When the (1 0 1) face of intermetallic Ba₃Mg₂ [P4/mmm] (16.8 Å thick film) is calculated with r2SCAN+rVV10, the calculated Eg is 0.00 eV.